At the r2SCAN+rVV10 level, ordered Mg0.5Zn0.5Se (P3m1) shows a mean electron effective mass of 0.17 m_e. At the DFT-r2SCAN level, HfTi5Zn4 (P4/mmm) shows a unscreened plasma energy of free electrons of 2.37 eV, a least unscreened plasma energy over polarisations of 0.96 eV, a lowest plasmon of 15.63 eV, a plasmonic quality −ε1/ε2 at 633 nm of 0.11, a sunlight absorbed by an opaque piece of 43 % and a daylight through a 10 nm film of 23 %. At the r2SCAN+U level, K2Fe2O9As2 (Pnma) shows a hole mass (along b) of 0.94 m_e and a hole mass (along a) of 16 m_e. At the DFT-r2SCAN level, TiU2Na3S6 (C2/m) shows a mean Bader charge (Na) of 0.86 e, a mean Bader charge (U) of 1.96 e, a mean Bader charge (Ti) of 1.56 e and a mean Bader charge (S) of -1.35 e. According to DFT-r2SCAN, NiCo (P4/nmm) has a mean Bader charge (Co) of 0.08 e and a mean Bader charge (Ni) of -0.08 e. According to r2SCAN+SOC, C10H9BrCuNS (P-1) has a valence spin splitting of 0.00 meV, a valence spin splitting coefficient α of 0.00 eV Å, a conduction spin splitting of 0.00 meV and a conduction spin splitting coefficient α of 0.00 eV Å. According to DFT-r2SCAN, PtCoY2 (Amm2) has a resistivity times mean free path along worst axis of 43.7 ×10⁻¹⁶ Ω m². At the r2SCAN+rVV10 level, Si3H (R-3m) shows a nearest neighbours (Si–H) of 1.49 Å and a nearest neighbours (Si–Si) of 2.34 Å. According to r2SCAN+U, Ni5Ti(PO4)6 (R3) has a states at the Fermi level of 0.18 per eV per atom. At the DFT-r2SCAN level, Zn3Pd2 (R-3m) shows a field gradient Vzz (Pd) of -6.05 ×10²¹ V/m², a field gradient's asymmetry (Pd) of 0.00, a quadrupole coupling size (Pd) of 96.6 MHz and a highest NQR line (Pd) of 29.0 MHz. At the DFT-r2SCAN level, AlEr3C (Pm-3m) shows a volume of 22 Å³/atom. At the DFT-r2SCAN level, BiPd14Cr (P4/mmm) shows an electrons per atom (filled shells, Bi 6p) of 2.9 and a band centre from the Fermi level (filled shells, Bi 6p) of -4.75 eV. At the DFT-r2SCAN level, the 193Ir Mössbauer spectrum of PdIrY2 (P4/mmm) shows an isomer shift against Ir metal (Ir) of 1.68 mm/s. According to DFT-r2SCAN, Cr3Se3S (Cm) has an elastic constant (C11) of 132 GPa, an elastic constant (C12) of 53.7 GPa, an elastic constant (C13) of 35.4 GPa, an elastic constant (C22) of 141 GPa, an elastic constant (C23) of 41.6 GPa and an elastic constant (C33) of 123 GPa. At the DFT-r2SCAN level, CoPd2Pt (P4mm) shows a field gradient Vzz (Co) of -5.67 ×10²¹ V/m², a field gradient's asymmetry (Co) of 0.00, a quadrupole coupling size (Co) of 57.6 MHz and a highest NQR line (Co) of 12.3 MHz. According to r2SCAN+rVV10, C14H12Cl4Sn (C2/c) has a mean Bader charge (Sn) of 1.69 e, a mean Bader charge (C) of -0.06 e, a mean Bader charge (H) of 0.08 e and a mean Bader charge (Cl) of -0.45 e.